First-principles data

We ran r2SCAN+rVV10 on H2 adsorbed on a full inhibitor layer of butanal (bound by butanal + H* → C4H9O*; 3.0 per nm²) on hydroxylated monoclinic ZrO2(-111), with 4.5 bridging OH per nm² (1.33 nm² cell) (remark: the reference surface relaxed to a lower form) and found that its shortest distance from the molecule's H to the surface's H is 2.11 Å and its net Bader charge of the adsorbed molecule is 0.00 e.